Relaxed structures from a DFT study of the reaction O-Ti(NMe2)3* + O → O-Ti(NMe2)2(NMeCH2)* + OH (hydrogen abstraction by a radical; following O-H* + Ti(NMe2)4 → O-Ti(NMe2)3* + HNMe2; the grafted Ti is bonded to one O of the surface) on hydroxylated anatase TiO2(001), with 4.7 terminal OH per nm²

They can include metastable forms and reference structures, such as a clean host or a free molecule. Learned potentials proposed many of the starting structures, and made any amorphous part.

A slab (C6H28N3O78Ti37, net moment 1 μB), relaxed in r2SCAN+rVV10 with the first 63 atoms held:
152
Lattice="11.3252 0 0 0 11.3252 0 0 0 27.5" pbc="T T F"
H 8.209 0.358 6
H 1.219 0.565 6.51
H 5.074 3.08 6.616
O 7.602 0.597 6.709
H 11.316 2.146 6.725
O 0.296 0.587 6.818
O 3.492 0.589 6.821
H 3.692 1.567 6.768
H 7.426 2.144 6.76
O 11.254 3.138 6.788
O 4.137 3.077 6.883
O 7.269 3.125 6.881
O 0.017 5.879 7.621
O 3.733 5.895 7.627
O 7.56 5.909 7.598
O 11.28 9.149 7.622
O 3.805 9.166 7.598
O 7.571 9.197 7.658
Ti 11.31 4.165 8.206
Ti 3.755 10.856 8.22
Ti 7.536 10.867 8.233
Ti 3.772 4.221 8.28
Ti 7.527 4.213 8.252
Ti 11.322 10.812 8.269
Ti -0.001 7.499 8.414
Ti 3.772 7.538 8.405
Ti 7.549 7.511 8.417
O 9.453 11.131 8.65
O 5.666 11.151 8.643
O 1.91 3.917 8.657
O 9.411 4.004 8.693
O 5.644 4.198 8.778
O 5.663 7.532 8.775
O 9.434 7.519 8.785
O 1.884 7.566 8.78
O 1.871 10.9 8.752
O 3.765 3.738 10.233
O 7.541 3.722 10.218
O 11.323 3.737 10.187
O 7.551 11.246 10.197
O 11.315 11.25 10.237
O 3.781 11.277 10.204
O 3.774 7.502 10.328
O 7.546 7.479 10.333
O 11.324 7.494 10.337
Ti 1.874 3.714 10.639
Ti 9.431 3.734 10.633
Ti 5.655 11.305 10.639
Ti 9.438 11.298 10.65
Ti 5.659 3.75 10.664
Ti 1.887 7.501 10.727
Ti 5.658 7.518 10.728
Ti 9.437 7.51 10.728
Ti 1.89 11.271 10.658
O 1.876 1.839 11.058
O 5.665 1.846 11.06
O 9.434 1.844 11.06
O 1.883 5.615 11.093
O 5.657 5.632 11.125
O 9.435 5.617 11.103
O 1.894 9.389 11.119
O 5.66 9.404 11.093
O 9.427 9.398 11.096
O 5.665 11.301 12.635
O 9.416 11.283 12.621
O 1.886 3.724 12.675
O 5.64 3.728 12.692
O 9.451 3.722 12.684
O 1.868 7.51 12.683
O 5.679 7.523 12.7
O 9.426 7.508 12.692
O 1.896 11.295 12.657
Ti 1.878 9.413 13.024
Ti 5.66 9.421 13.015
Ti 9.431 9.404 13.015
Ti 5.647 1.847 13.092
Ti 9.443 1.837 13.062
Ti 1.894 1.852 13.087
Ti 1.872 5.604 13.077
Ti 5.655 5.597 13.084
Ti 9.448 5.584 13.086
O 3.777 9.43 13.427
O 11.309 9.43 13.439
O 0.007 1.812 13.518
O 7.546 1.873 13.535
O 3.776 5.637 13.527
O 7.546 5.601 13.543
O 7.547 9.443 13.456
O 3.766 1.831 13.575
O 11.316 5.603 13.567
O 9.442 1.451 14.983
O 1.899 5.971 15.023
O 9.415 9.334 15.019
O 1.883 9.403 14.996
O 5.669 9.4 15.007
O 5.68 1.596 15.062
O 1.86 1.671 15.111
O 5.647 5.844 15.115
O 9.429 5.885 15.1
Ti 3.765 9.443 15.322
Ti 11.32 9.398 15.341
Ti 3.765 6.115 15.45
Ti 7.544 9.455 15.351
Ti 0 1.382 15.457
Ti 3.781 1.435 15.543
Ti 7.563 1.465 15.458
Ti 0.021 6.081 15.523
Ti 7.566 6.111 15.452
O 3.789 7.787 16.123
O 11.322 11.035 16.14
O 7.553 11.067 16.134
O 0.015 7.767 16.165
O 3.776 11.053 16.165
O 7.473 7.772 16.321
O 7.787 2.633 16.806
O 10.966 2.553 16.854
O 3.852 2.478 16.969
H 10.011 2.597 17.035
H 3.806 3.468 17.017
H 7.658 3.594 16.961
H 0.063 4.064 16.983
O 0.226 5.052 16.973
O 3.494 5.061 16.969
O 7.534 5.326 17.064
H 2.542 5.014 17.168
H 6.556 10.16 17.96
H 8.898 9.268 18.097
Ti 7.346 6.828 18.217
H 10.495 8.536 18.287
H 5.941 4.09 18.359
H 4.364 6.872 18.507
C 4.597 7.925 18.638
N 5.807 8.315 18.647
H 3.773 8.629 18.766
C 9.522 8.675 18.77
C 6.084 9.733 18.847
H 5.168 10.293 19.05
N 8.911 7.392 19.078
H 10.692 6.303 19.326
C 5.861 4.455 19.38
H 4.793 4.587 19.609
N 6.593 5.692 19.553
H 9.666 9.26 19.688
H 6.781 9.842 19.68
C 9.776 6.546 19.878
H 6.246 3.683 20.06
H 9.269 5.614 20.124
H 10.058 7.055 20.81
C 6.478 6.187 20.909
H 7.09 7.078 21.055
H 5.435 6.444 21.153
H 6.8 5.423 21.629

A slab (C6H28N3O78Ti37, net moment 1 μB), relaxed in r2SCAN+rVV10 with the first 63 atoms held:
152
Lattice="11.3252 0 0 0 11.3252 0 0 0 27.5" pbc="T T F"
H 8.209 0.358 6
H 1.219 0.565 6.51
H 5.074 3.08 6.616
O 7.602 0.597 6.709
H 11.316 2.146 6.725
O 0.296 0.587 6.818
O 3.492 0.589 6.821
H 3.692 1.567 6.768
H 7.426 2.144 6.76
O 11.254 3.138 6.788
O 4.137 3.077 6.883
O 7.269 3.125 6.881
O 0.017 5.879 7.621
O 3.733 5.895 7.627
O 7.56 5.909 7.598
O 11.28 9.149 7.622
O 3.805 9.166 7.598
O 7.571 9.197 7.658
Ti 11.31 4.165 8.206
Ti 3.755 10.856 8.22
Ti 7.536 10.867 8.233
Ti 3.772 4.221 8.28
Ti 7.527 4.213 8.252
Ti 11.322 10.812 8.269
Ti -0.001 7.499 8.414
Ti 3.772 7.538 8.405
Ti 7.549 7.511 8.417
O 9.453 11.131 8.65
O 5.666 11.151 8.643
O 1.91 3.917 8.657
O 9.411 4.004 8.693
O 5.644 4.198 8.778
O 5.663 7.532 8.775
O 9.434 7.519 8.785
O 1.884 7.566 8.78
O 1.871 10.9 8.752
O 3.765 3.738 10.233
O 7.541 3.722 10.218
O 11.323 3.737 10.187
O 7.551 11.246 10.197
O 11.315 11.25 10.237
O 3.781 11.277 10.204
O 3.774 7.502 10.328
O 7.546 7.479 10.333
O 11.324 7.494 10.337
Ti 1.874 3.714 10.639
Ti 9.431 3.734 10.633
Ti 5.655 11.305 10.639
Ti 9.438 11.298 10.65
Ti 5.659 3.75 10.664
Ti 1.887 7.501 10.727
Ti 5.658 7.518 10.728
Ti 9.437 7.51 10.728
Ti 1.89 11.271 10.658
O 1.876 1.839 11.058
O 5.665 1.846 11.06
O 9.434 1.844 11.06
O 1.883 5.615 11.093
O 5.657 5.632 11.125
O 9.435 5.617 11.103
O 1.894 9.389 11.119
O 5.66 9.404 11.093
O 9.427 9.398 11.096
O 5.657 11.301 12.635
O 9.42 11.285 12.621
O 1.883 3.725 12.677
O 5.64 3.727 12.692
O 9.444 3.722 12.685
O 1.865 7.51 12.68
O 5.678 7.521 12.702
O 9.425 7.507 12.694
O 1.892 11.294 12.658
Ti 1.876 9.412 13.023
Ti 5.657 9.419 13.014
Ti 9.433 9.405 13.014
Ti 5.642 1.846 13.092
Ti 9.438 1.836 13.064
Ti 1.891 1.853 13.087
Ti 1.871 5.606 13.078
Ti 5.656 5.593 13.086
Ti 9.443 5.583 13.088
O 3.772 9.421 13.425
O 7.546 9.448 13.446
O 11.31 9.424 13.441
O 0.003 1.811 13.519
O 7.543 1.864 13.535
O 3.776 5.636 13.528
O 7.545 5.606 13.545
O 3.762 1.827 13.573
O 11.313 5.602 13.569
O 9.438 1.465 14.99
O 1.898 6.001 15.017
O 1.882 9.396 15
O 5.668 9.421 15
O 9.414 9.36 15.015
O 5.675 1.622 15.066
O 1.857 1.684 15.112
O 5.651 5.828 15.117
O 9.424 5.875 15.106
Ti 3.763 9.435 15.321
Ti 11.319 9.4 15.343
Ti 7.544 9.473 15.337
Ti 3.766 6.116 15.448
Ti 3.777 1.435 15.545
Ti 11.323 1.388 15.458
Ti 7.557 1.478 15.465
Ti 0.019 6.087 15.519
Ti 7.562 6.117 15.46
O 3.813 7.785 16.12
O 0.002 11.04 16.136
O 7.542 11.082 16.142
O 11.319 7.772 16.174
O 3.776 11.051 16.162
O 7.475 7.791 16.287
O 7.776 2.648 16.814
O 10.966 2.554 16.862
O 3.482 5.037 16.946
O 3.845 2.461 16.985
H 10.01 2.608 17.037
H 3.794 3.452 17.02
H 7.619 3.6 16.987
H 0.073 4.056 16.97
O 0.245 5.043 16.953
O 7.525 5.364 17.098
H 2.53 5 17.15
H 6.598 10.032 18.026
Ti 7.391 6.883 18.221
H 10.357 8.948 18.161
H 8.683 9.503 18.173
C 5.714 9.518 18.392
H 5.771 4.416 18.527
H 4.273 6.745 18.486
N 5.719 8.262 18.584
H 4.823 10.122 18.57
C 9.42 8.917 18.728
H 10.908 6.692 18.874
N 8.988 7.549 18.928
H 3.647 8.326 19
C 4.49 7.637 19.073
C 10.02 6.713 19.514
C 6.002 4.626 19.57
H 9.662 5.69 19.625
N 6.832 5.808 19.701
H 9.584 9.419 19.691
H 6.513 3.75 19.992
H 5.053 4.744 20.112
H 4.646 7.334 20.109
H 10.306 7.095 20.503
C 7.102 6.11 21.09
H 7.733 6.993 21.181
H 7.605 5.265 21.582
H 6.17 6.29 21.647

A slab (C6H28N3O78Ti37, net moment 1 μB), relaxed in r2SCAN+rVV10 with the first 63 atoms held:
152
Lattice="11.3252 0 0 0 11.3252 0 0 0 27.5" pbc="T T F"
H 8.209 0.358 6
H 1.219 0.565 6.51
H 5.074 3.08 6.616
O 7.602 0.597 6.709
H 11.316 2.146 6.725
O 0.296 0.587 6.818
O 3.492 0.589 6.821
H 3.692 1.567 6.768
H 7.426 2.144 6.76
O 11.254 3.138 6.788
O 4.137 3.077 6.883
O 7.269 3.125 6.881
O 0.017 5.879 7.621
O 3.733 5.895 7.627
O 7.56 5.909 7.598
O 11.28 9.149 7.622
O 3.805 9.166 7.598
O 7.571 9.197 7.658
Ti 11.31 4.165 8.206
Ti 3.755 10.856 8.22
Ti 7.536 10.867 8.233
Ti 3.772 4.221 8.28
Ti 7.527 4.213 8.252
Ti 11.322 10.812 8.269
Ti -0.001 7.499 8.414
Ti 3.772 7.538 8.405
Ti 7.549 7.511 8.417
O 9.453 11.131 8.65
O 5.666 11.151 8.643
O 1.91 3.917 8.657
O 9.411 4.004 8.693
O 5.644 4.198 8.778
O 5.663 7.532 8.775
O 9.434 7.519 8.785
O 1.884 7.566 8.78
O 1.871 10.9 8.752
O 3.765 3.738 10.233
O 7.541 3.722 10.218
O 11.323 3.737 10.187
O 7.551 11.246 10.197
O 11.315 11.25 10.237
O 3.781 11.277 10.204
O 3.774 7.502 10.328
O 7.546 7.479 10.333
O 11.324 7.494 10.337
Ti 1.874 3.714 10.639
Ti 9.431 3.734 10.633
Ti 5.655 11.305 10.639
Ti 9.438 11.298 10.65
Ti 5.659 3.75 10.664
Ti 1.887 7.501 10.727
Ti 5.658 7.518 10.728
Ti 9.437 7.51 10.728
Ti 1.89 11.271 10.658
O 1.876 1.839 11.058
O 5.665 1.846 11.06
O 9.434 1.844 11.06
O 1.883 5.615 11.093
O 5.657 5.632 11.125
O 9.435 5.617 11.103
O 1.894 9.389 11.119
O 5.66 9.404 11.093
O 9.427 9.398 11.096
O 5.66 11.3 12.64
O 9.419 11.285 12.615
O 1.886 3.725 12.675
O 5.635 3.73 12.691
O 9.446 3.721 12.685
O 1.878 7.508 12.687
O 5.678 7.52 12.696
O 9.423 7.51 12.696
O 1.899 11.295 12.658
Ti 1.892 9.414 13.023
Ti 5.663 9.417 13.014
Ti 9.435 9.407 13.014
Ti 5.639 1.85 13.087
Ti 9.437 1.836 13.059
Ti 1.895 1.854 13.086
Ti 1.879 5.605 13.083
Ti 5.651 5.599 13.084
Ti 9.438 5.584 13.09
O 3.783 9.426 13.433
O 11.317 9.434 13.43
O 0.003 1.816 13.52
O 7.543 1.871 13.525
O 3.777 5.636 13.546
O 7.539 5.602 13.546
O 7.55 9.449 13.45
O 3.763 1.83 13.57
O 11.315 5.609 13.56
O 9.435 1.425 14.978
O 1.89 5.943 15.038
O 5.678 9.344 15.009
O 1.887 9.403 14.996
O 9.426 9.394 15.012
O 5.677 1.629 15.062
O 1.855 1.674 15.11
O 5.653 5.858 15.122
O 9.422 5.864 15.096
Ti 0.005 9.422 15.326
Ti 3.775 9.42 15.332
Ti 7.55 9.462 15.343
Ti 7.552 1.468 15.446
Ti 3.777 1.428 15.543
Ti 11.32 1.394 15.453
Ti 0.014 6.088 15.503
Ti 3.767 6.1 15.483
Ti 7.544 6.111 15.466
O 3.761 7.768 16.135
O 11.318 7.779 16.146
O 3.789 11.042 16.142
O 7.516 11.073 16.129
O 0.011 11.046 16.152
O 7.602 7.783 16.311
O 10.926 2.588 16.824
O 7.811 2.655 16.78
H 9.96 2.64 16.947
O 3.839 2.443 16.983
H 3.818 3.435 17.038
H 7.549 3.579 16.968
H 0.009 4.114 17.004
O 3.508 5.011 16.968
O 0.15 5.104 17.004
O 7.545 5.358 17.098
H 2.567 4.983 17.209
H 6.218 9.394 18.044
H 8.559 10.188 17.959
Ti 7.675 6.878 18.227
H 4.584 8.743 18.21
H 9.066 4.179 18.542
H 10.659 6.837 18.49
C 10.452 7.895 18.63
N 9.253 8.32 18.638
C 5.557 8.828 18.704
H 11.293 8.575 18.766
C 9.015 9.744 18.846
N 6.095 7.514 19.013
H 9.947 10.274 19.055
H 4.247 6.538 19.235
C 9.116 4.579 19.552
H 5.427 9.415 19.623
N 8.343 5.797 19.655
H 8.319 9.869 19.677
H 10.175 4.751 19.8
C 5.175 6.711 19.794
H 5.618 5.743 20.024
H 8.737 3.821 20.25
H 4.921 7.219 20.734
C 8.393 6.338 20.997
H 7.764 7.224 21.086
H 9.422 6.617 21.276
H 8.05 5.594 21.729

A slab (C6H28N3O78Ti37, net moment 1 μB), relaxed in r2SCAN+rVV10 with the first 63 atoms held:
152
Lattice="11.3252 0 0 0 11.3252 0 0 0 27.5" pbc="T T F"
H 8.209 0.358 6
H 1.219 0.565 6.51
H 5.074 3.08 6.616
O 7.602 0.597 6.709
H 11.316 2.146 6.725
O 0.296 0.587 6.818
O 3.492 0.589 6.821
H 3.692 1.567 6.768
H 7.426 2.144 6.76
O 11.254 3.138 6.788
O 4.137 3.077 6.883
O 7.269 3.125 6.881
O 0.017 5.879 7.621
O 3.733 5.895 7.627
O 7.56 5.909 7.598
O 11.28 9.149 7.622
O 3.805 9.166 7.598
O 7.571 9.197 7.658
Ti 11.31 4.165 8.206
Ti 3.755 10.856 8.22
Ti 7.536 10.867 8.233
Ti 3.772 4.221 8.28
Ti 7.527 4.213 8.252
Ti 11.322 10.812 8.269
Ti -0.001 7.499 8.414
Ti 3.772 7.538 8.405
Ti 7.549 7.511 8.417
O 9.453 11.131 8.65
O 5.666 11.151 8.643
O 1.91 3.917 8.657
O 9.411 4.004 8.693
O 5.644 4.198 8.778
O 5.663 7.532 8.775
O 9.434 7.519 8.785
O 1.884 7.566 8.78
O 1.871 10.9 8.752
O 3.765 3.738 10.233
O 7.541 3.722 10.218
O 11.323 3.737 10.187
O 7.551 11.246 10.197
O 11.315 11.25 10.237
O 3.781 11.277 10.204
O 3.774 7.502 10.328
O 7.546 7.479 10.333
O 11.324 7.494 10.337
Ti 1.874 3.714 10.639
Ti 9.431 3.734 10.633
Ti 5.655 11.305 10.639
Ti 9.438 11.298 10.65
Ti 5.659 3.75 10.664
Ti 1.887 7.501 10.727
Ti 5.658 7.518 10.728
Ti 9.437 7.51 10.728
Ti 1.89 11.271 10.658
O 1.876 1.839 11.058
O 5.665 1.846 11.06
O 9.434 1.844 11.06
O 1.883 5.615 11.093
O 5.657 5.632 11.125
O 9.435 5.617 11.103
O 1.894 9.389 11.119
O 5.66 9.404 11.093
O 9.427 9.398 11.096
O 5.66 11.3 12.639
O 9.416 11.285 12.615
O 1.885 3.725 12.675
O 5.632 3.73 12.691
O 9.445 3.722 12.686
O 1.876 7.508 12.687
O 5.676 7.521 12.696
O 9.422 7.51 12.696
O 1.897 11.295 12.657
Ti 1.889 9.413 13.023
Ti 5.661 9.417 13.014
Ti 9.433 9.407 13.013
Ti 5.637 1.849 13.087
Ti 9.436 1.836 13.06
Ti 1.893 1.853 13.085
Ti 1.877 5.603 13.084
Ti 5.649 5.599 13.085
Ti 9.437 5.583 13.091
O 3.782 9.427 13.433
O 11.315 9.435 13.43
O 0.002 1.814 13.518
O 7.541 1.869 13.525
O 3.775 5.636 13.547
O 7.537 5.603 13.546
O 7.548 9.446 13.451
O 3.761 1.828 13.569
O 11.314 5.609 13.56
O 9.434 1.43 14.979
O 1.888 5.941 15.04
O 5.677 9.346 15.01
O 1.886 9.405 14.996
O 9.425 9.395 15.013
O 5.675 1.634 15.062
O 1.853 1.682 15.11
O 5.652 5.857 15.123
O 9.421 5.867 15.094
Ti 0.003 9.424 15.325
Ti 3.773 9.423 15.331
Ti 7.548 9.462 15.344
Ti 7.55 1.469 15.447
Ti 3.776 1.432 15.543
Ti 11.319 1.397 15.452
Ti 0.012 6.089 15.504
Ti 3.764 6.101 15.483
Ti 7.542 6.111 15.466
O 3.759 7.77 16.133
O 11.316 7.781 16.146
O 3.786 11.046 16.141
O 7.515 11.075 16.127
O 0.01 11.049 16.151
O 7.601 7.783 16.312
O 10.925 2.59 16.825
O 7.808 2.653 16.783
H 9.959 2.639 16.948
O 3.839 2.447 16.984
H 3.819 3.439 17.04
H 7.549 3.579 16.968
H 0.004 4.118 17.007
O 3.507 5.017 16.974
O 0.142 5.108 17.006
O 7.548 5.357 17.098
H 2.566 4.986 17.213
H 8.561 10.184 17.95
H 6.205 9.385 18.043
Ti 7.683 6.876 18.226
H 4.578 8.714 18.21
H 9.053 4.164 18.542
H 10.668 6.838 18.493
C 10.46 7.896 18.628
N 9.261 8.321 18.637
C 5.551 8.812 18.704
H 11.301 8.577 18.762
C 9.023 9.746 18.837
N 6.104 7.506 19.018
H 9.955 10.278 19.038
H 4.278 6.486 19.232
C 9.116 4.569 19.549
H 5.414 9.401 19.622
N 8.354 5.794 19.652
H 8.33 9.875 19.671
H 10.178 4.734 19.786
C 5.193 6.694 19.801
H 5.658 5.743 20.057
H 8.738 3.818 20.256
H 4.913 7.215 20.727
C 8.414 6.336 20.994
H 7.788 7.224 21.086
H 9.446 6.613 21.264
H 8.076 5.593 21.729
